DFT results

Hg2SnGeAsP3 in P1 by vdW-DF-cx (remark: doubtful: it includes the strain energy of another functional's geometry) => energy of mixing from Hg2SnGeP4 and Hg2SnGeAs4 in the I-4 structure 2.280 meV/atom
ordered LiIn0.5Ga0.5Se2 in I-4, +1% uniaxial strain along [001] by DD-r2SCANH => calculated smallest direct gap 3.425 eV